(11-20)-oriented Al4 Cu1 surface in R-3m, #166, t_film = 11.2 Å
functional: EAM (force field)
surface formation energy: 1.13 J m⁻²